First-principles data

B2GP-PLYP-D3(BJ)//ωB97X-D3(BJ) gives dissociative electron attachment to gas-phase NbCl5(PH3) yielding Cl⁻ and NbCl4(PH3) (remark: not checked against measurements) a thermochemical threshold at 0 K of -0.45 eV. rev-vdW-DF2 gives one Ti atom on free-standing monolayer 1H-NbS2 with one S vacancy in the upper face (where it lands from above) (remark: the same calculation in r2SCAN+rVV10 missed its lab check) a height relative to the layer mid-plane (negative below) of 2.07 angstrom. transition-state theory on r2SCAN+rVV10 predicts that the reaction H2S(g) → SH* + H* (dissociative adsorption; SH goes to the Ga atom and H to the As atom) at a threefold atom at the trench's edge and the dimer atom that it bears (bare Ga and bare As) on clean GaAs(001) β2(2×4) (2.55 nm² slab cell) (remark: this method missed its lab check on barriers) has a log10 of the gas-surface reaction rate in s⁻¹ per free site at a reactant gas pressure of 1 Torr and 400 °C of 2.7, a log10 of the gas-surface reaction rate in s⁻¹ per free site at a reactant gas pressure of 1 Torr and 550 °C of 2.7, a log10 of the gas-surface reaction rate in s⁻¹ per free site at a reactant gas pressure of 1 Torr and 700 °C of 2.7, a log10 of the rate coefficient in s⁻¹ for crossing the barrier out of the adsorbed state at 400 °C of 7.9, a log10 of the rate coefficient in s⁻¹ for crossing the barrier out of the adsorbed state at 550 °C of 8.8 and a log10 of the rate coefficient in s⁻¹ for crossing the barrier out of the adsorbed state at 700 °C of 9.4. transition-state theory on r2SCAN+rVV10 gives the reaction C3H9Si* + H2O → C3H10OSi + H* at a full inhibitor layer of (dimethylamino)trimethylsilane (bound by SiMe3(NMe2) + H* → SiC3H9* + C2H7N; 2.7 per nm²) on model native oxide of Mo: a-MoO3, 4.1 OH nm⁻² (1.46 nm² surface unit cell, gas-phase pressure of 10 Pa) (remark: this method missed its lab check on layers' densities and losses; an approximate top, which may be no true saddle; one patch of a glass that a learned potential made; the loss may only thin the layer; with estimated vibrations) a log10 of the net turnover frequency in s⁻¹ at 150 °C, neglecting competing reactions of -9.9, a log10 of the net turnover frequency in s⁻¹ at 250 °C, neglecting competing reactions of -7.8, a log10 of the net turnover frequency in s⁻¹ at 350 °C, neglecting competing reactions of -6.5 and a log10 of the net turnover frequency in s⁻¹ at 450 °C, neglecting competing reactions of -5.4. a mean-field microkinetic model on rev-vdW-DF2 (worse than guessing on published processes) gives thermal ALD of Al3Ti on Al-terminated Al3Ti(110) from TiCpCl3, then AlI3, then H2 (doses: 10 Pa for 2 s then 100 Pa for 10 s then 100 Pa for 10 s, with 5 s purges) (remark: this model missed its lab check; the model has no sink for the precursor's carbon, so any that stays limits growth; no growth of Al3Ti, with solid TiC favoured; that may be false, as this functional puts deposition too far uphill; not yet steady) a net GPC (Al, 200 °C) of 0.00 atoms/nm² and a net GPC (Ti, 200 °C) of 0.00 atoms/nm². scalar-relativistic CCSD(T) predicts that a single gas-phase pair of neutral C and Te atoms (state: lowest found, energy reference: free atoms) (remark: not checked against measurements) has a potential energy of interaction with the atoms 1.6 Å apart of -2.639 eV and a potential energy of interaction with the atoms 1.8 Å apart of -4.653 eV. ωB97M-V without VV10//ωB97X-D3(BJ) predicts that gaseous CoCl2(NH3) (name: amminedichlorocobalt) has a μ_tot of 5.77 D. transition-state theory on optB88-vdW//r2SCAN+rVV10 predicts that the reaction aniline → C6H6N* + H* (by C-H scission) on bare Cu(100) (1.01 nm² cell, gas at 10 Pa) (remark: r2SCAN+rVV10 missed its lab check on sticking probabilities; assumes that the H is carried off; with estimated vibrations) has a log10 of the net turnover frequency in s⁻¹ at 150 °C, neglecting competing reactions of -4.6, a log10 of the net turnover frequency in s⁻¹ at 250 °C, neglecting competing reactions of -3.8, a log10 of the net turnover frequency in s⁻¹ at 350 °C, neglecting competing reactions of -3.3 and a log10 of the net turnover frequency in s⁻¹ at 450 °C, neglecting competing reactions of -2.9. ωB97M(2)//PBE0-D3(BJ) predicts that the gas-phase reaction Ta(NtBu)(NEt2)3 → Ta(NtBu)(NHEt)(NEt2)2 + C2H4 (remark: not checked against measurements) has a reaction enthalpy ΔHr at T = 298 K of 81.4 kJ/mol. LAK on r2SCAN geometries gives interstitial H (charge 0; as H on metal; nearest metals Ga at 1.8 Å, Zn at 2.6 Å, Zn at 2.7 Å, Ga at 2.7 Å and In at 3.1 Å) in amorphous 5:1:6 indium-gallium-zinc oxide (remark: not checked against measurements; a learned potential made the glass; this form is never the stable one in HSE06) a standard deviation σ of the entire In, Ga and H hyperfine pattern in ESR of 18.2 mT, an RMS field spread σB of the whole In, Ga and H EPR hyperfine pattern about its center of gravity (largest single-nucleus contribution excluded) of 8.6 mT and a spin delocalization (participation ratio, fraction of the ~160-atom cell) of 0.022. LAK on r2SCAN geometries gives an In atom (bonded to 5 O; 3.73 Å from the defect) at an O vacancy holding two H (charge +2; as one H on metal and a hydroxyl; the missing O was bonded to 3 Ga; nearest metals Ga at 1.6 Å, Ga at 2.1 Å, Ga at 2.7 Å, Ga at 2.9 Å and In at 3.4 Å) in a-InGaZnO4 (cooling rate 3 K/ps) (remark: such values missed their lab check, which had only other elements; a learned potential made the glass; includes a lasting rearrangement of the glass) a C_Q(¹¹⁵In) of -217 MHz. ωB97M-V/SMD//B3LYP-D4 predicts that the second saddle point along the reaction coordinate for Si–O cleavage by H2F3⁻ in water (SiO2 modeled as a Si(OH)3-OSiH3 cluster) (3 further explicit waters, etchant at 1 mol/L, associative path; at this point: H transfer) has a Wiberg bond order (WBO) of the silicon–oxygen bond to the leaving group of 0.68, an intrinsic atomic orbital (IAO) charge on the Si center of 1.92 e and a q_IAO(leaving O) of -1.03 e. ωB97X-D3(BJ) predicts that gaseous BH3(CO)⁺ (doublet, rearranged, cation of: carbonyltrihydridoboron) has a q_Hirshfeld(B) of 0.22 e, a lowest Hirshfeld partial charge on any H atom of 0.03 e, a most positive H net atomic charge by Hirshfeld partitioning of 0.17 e, a Hirshfeld spin population ρ_spin(B) of 0.51, a lowest Hirshfeld spin population among the hydrogen atoms of 0.02 and a highest H Hirshfeld spin population of 0.12. CCSD(T)//PBE0-D3(BJ) predicts that the gas-phase reaction ReCp(CO)2(N2) → ReCp(CO)2 + N2 (remark: not checked against measurements) has a bond strength as the dissociation enthalpy at T = 298 K of 140.3 kJ/mol. DFT-PBEsol gives tetragonal CaPd2Si2 (I4/mmm, No. 139) (after r2SCAN structural relaxation) a (ρ₀λ)_a, constant mean free path of 10.8 ×10⁻¹⁶ Ω m², a ρλ along the c axis at constant λ of 11.8 ×10⁻¹⁶ Ω m² and a ρ×λ figure of merit (constant mean free path, from the isotropic average of the conductivity tensor) of 11.1 ×10⁻¹⁶ Ω m². harmonic transition-state theory on RPBE//rev-vdW-DF2 predicts that the reaction CH3CHC(O)CHCHCHCH* → CH3CHC(O)CHCHCHC* + H* on Ir(111) has a log10(kf/s⁻¹) at 200 °C of 8.4, a log10(kf/s⁻¹) at 300 °C of 9.2, a log10(kf/s⁻¹) at 400 °C of 9.8 and a log10 of the backward rate constant in site⁻¹ s⁻¹ at 300 °C and unit coverages of 7.8.